First-principles data

Cu5AsSe6 (space group C2/m), neutral V_Se (site 2 of 2), 36-atom cell, from the pure elements / DFT-PBEsol / formation energy 1.18 eV
MgAl2GeN4 (space group Pm), As_N (next to 1 Al, 1 Ge and 2 Mg), 1 in 16 / DFT-PBEsol / ΔE_sub 4.59 eV
NiAs-type IrSn / OFR2 / mean density of states in a window of roughly ±0.4 eV centred on E_F 0.431 states/eV per atom
Rb2GeF6 (space group P63mc), Ra substituting for Rb (site 1 of 2), 1 in 8 / r²SCAN+D3(BJ) / net μ_spin per cell 1 μ_B / largest on-site spin moment 0.280 μ_B